Computed values

## cuprite (Cu2O), complex of N incorporated on the O sublattice and Mg incorporated on the Cu sublattice
DFT-HSE06 results
remark: Mg_Cu–N_O(0) has rearranged away from the named sites; the host may rearrange around Mg_Cu(-1)
pair binding energy (isolated defects minus complex) for Fermi energy at the conduction band edge: 0.43 eV

## Hf3N2O3 (#8), O vacancy, 2a position with (x, y, z) = (0.91, 0, 0.82)
DD-RSH-CAM results
(+1/+2) thermodynamic transition level above the valence band edge: 2.67 eV
(+1/+2) thermodynamic transition level below the conduction band edge: 2.69 eV
(0/+1) thermodynamic transition level above the valence band edge: 3.25 eV
(0/+1) thermodynamic transition level below the conduction band edge: 2.11 eV
(−1/0) thermodynamic transition level above the valence band edge: 4.60 eV
(−1/0) thermodynamic transition level below the conduction band edge: 0.76 eV